## TaBr5 adsorbed on Al-terminated Al3Ta(110) precovered with 7.2 CH3 per nm², 1.4 nm² cell
r2SCAN+rVV10//rev-vdW-DF2 results
remark: the same calculation in rev-vdW-DF2 missed its lab check on clean surfaces; an adsorbed state may be short-lived; the layer has a lower arrangement that the search missed; it binds differently on the clean surface
change in adsorption energy from the clean surface (positive if weaker): 2.03 eV